Calculated properties

crystal & space group & system & theory & remark & result \\
\hline
4H-SiC & P63mc & P on Si's site next to Sc on Si's site, 4H polytype, charge +1, spin 1/2, on the quasi-cubic site of Si and the quasi-cubic site of Si, about C1 symmetry, nucleus: Si with 4 C at 1.87 to 1.88 Å, 1.87 Å from the atom with the most spin & HSE06 hybrid DFT & the isotropic part lacks core polarization & isotropic part of the ²⁹Si hyperfine tensor 26.6 MHz; ²⁹Si anisotropic hyperfine parameter b (with A∥ = a + 2b) -0.65 MHz \\
cubic BN & - & C at the B position adjacent to C at the B position (CB–CB), charge -1, spin 1/2, about C1 symmetry, nucleus: B with 4 N at 1.55 to 1.61 Å, 2.65 Å from the atom with the most spin & HSE06 hybrid DFT & this charge is never the stable one; the sign means little, as η is near 1 & ¹¹B quadrupolar coupling constant CQ 0.48 MHz; electric field gradient asymmetry parameter 0.92 \\
entrance complex for the W(CH₂)(CH₃)₅ + OH abstraction channel of the gas-phase O + W(CH₃)₆ reaction & - & in the S = 1 spin state & PW6B95-D3(BJ)//ωB97X-D3(BJ) & not checked against measurements & ΔH(298 K) relative to separated reactants -6.0 kJ mol⁻¹ \\
zinc-blende InP & F4̄3m, cubic & O at the P position (OP), defect charge +1, local symmetry Td & PBEsol at r²SCAN's lattice & - & average O–In bond length (4 bonds of the defect O, 64-site supercell, single k-point) 2.367 Å \\
cubic Sc₂O₃ & - & missing Sc atom adjacent to La at the Sc position (VSc–LaSc), in the most stable geometry along its diffusion pathway & DFT (PBEsol) & a rival form or path lies close; not checked against measurements & relaxation volume in charge state -3 with the Fermi level at the valence band maximum 23.1 Å³; relaxation volume for q = -3, EF at the CBM 20.2 Å³ \\
Co(tmeda)Cl₂* + SiCl₃* -> Co(tmeda)Cl* + SiCl₄* on the Si-terminated (111) surface of CoSi₂ & - & tmeda: tetramethylethylenediamine & r²SCAN+rVV10//rev-vdW-DF2 & the same calculation in rev-vdW-DF2 missed its lab check; close to its periodic image, so may depend on the cell's size; further bonds break past the saddle; the top lies below the separated reactants or products & ETS − EIS, with the reactants adsorbed separately as the initial state 0.41 eV \\
amorphous Ga-Zn oxide (Ga:Zn = 2:1) & - & O atom (bonded to 2 Ga and 2 Zn; 3.75 Å from the defect) at interstitial H (charge -1; as a hydroxyl; nearest metals Ga at 2.5 Å, Ga at 2.7 Å, Ga at 3.1 Å, Ga at 3.3 Å and Ga at 3.3 Å) & r2SCAN meta-GGA & such values missed their lab check; a learned potential made the glass; metals trap two of the electrons; includes a lasting rearrangement of the glass & ¹⁷O C_Q -3.15 MHz; quadrupolar asymmetry parameter ηQ 0.81 \\
orthorhombic SrBi₂Ta₂O₉ & Cmc2₁, orthorhombic & Al at the Ta position (AlTa) & r²SCAN with HSE06 band edges & a further charge may be stable & highest stable charge state 0.00 e; lowest charge state that is stable -2 e \\
one Nb atom on suspended single-layer 1T-TiS₂ with a closest-spaced pair of V_S, one per face & - & - & r²SCAN+rVV10 & this method missed its lab check; includes a lasting relaxation of the sheet; the empty opening is metastable & E_sheet + E_free atom − E_sheet+atom at the most stable site 5.85 eV; penetration transition-state energy vs. free atom -4.72 eV; most favorable site energy measured from bulk niobium 0.91 eV; energy change on moving one Nb atom from the bulk to the transition state for crossing the sheet 2.04 eV; energy relative to an adatom on the pristine sheet at its deepest site -0.25 eV; relative energy of the pass-through transition state (zero: adatom on pristine sheet) 0.88 eV \\
a-Ga-Zn-O (cation ratio Ga:Zn = 1:5) & - & O atom (bonded to 3 Zn; 2.98 Å from the defect) at an O vacancy holding one H (charge -1; as H on metal; the missing O was bonded to 5 Zn; nearest metals Zn at 2.0 Å, Zn at 2.0 Å, Zn at 2.2 Å, Zn at 2.4 Å and Zn at 2.5 Å) & r2SCAN meta-GGA & not checked against measurements; a learned potential made the glass; it may ionize in a larger cell; metals trap two of the electrons, and in HSE06 such forms are almost never as stable as charge +1; without the cell's charged background, about 0.2 eV higher per unit of positive charge; with the core hole its sign may differ & initial-state oxygen 1s core-electron binding energy minus its mean value in the film without defects -0.55 eV; O 1s BE shift (initial state only, same atom, defective minus pristine) -0.10 eV \\
clean Co(0001) & - & surface Co atom (bonded to 9 Co, and to Cl of the adsorbate; 0.1 Å above the adsorbate-free surface's top heavy atom; one of 6 alike) beside the adsorbed product of the step TiCl3* → TiCl2* + Cl* (earlier: TiCl4 dissociates at its bond to Cl), areal coverage of 1.19 per square nanometer & r²SCAN+rVV10 & the product may have lower forms & minimum bond distance r_min(Co–Co) 2.39 Å; Co-Co bond length (max) 2.54 Å; Co–Cl bond length to the adsorbate 2.34 Å \\
alpha-Al2O3 & R-3c & Te on O's site, net spin 1 μB at charge +3 and 0 μB at charge +2, in a metastable form at charge +3 & DD-r²SCAN & one charge is never the lowest (negative U) & transition level ε(2+/3+) measured from the VBM 3.11 eV; transition level ε(2+/3+) measured down from the CBM 7.04 eV \\